Computed values

[r2SCAN molecular dynamics] bare Pt(111), one impact of a neutral 6.8 eV Xe atom, incident at 30° from the normal, on a line that passes 1.00 Å from Pt at the top and 1.90 Å from Pt at the top, slab at 0 K (remark: one trajectory, not a mean): greatest depth of the Xe (below the host's highest atom, negative above it) = -1.67 Å, closest approach of the projectile to any Pt atom = 2.13 Å, greatest recoil energy of any of the slab's Pt atoms = 2.35 eV